First-principles data

When Ti(CH3CH(CH3)O)3(NH) adsorbed on N/Ti-terminated TiN(100) is calculated with rev-vdW-DF2, the smallest bond length between Ti of the adsorbate and N of the surface is 1.91 Å, the shortest bond from adsorbate Ti to surface Ti is 2.81 Å, the smallest bond length between O of the adsorbate and Ti of the surface is 2.05 Å, the smallest bond length between N of the adsorbate and Ti of the surface is 2.00 Å, the intramolecular C–C bond length of the adsorbed species is 1.53 Å and the maximum Ti-O bond length within the adsorbate is 2.07 Å.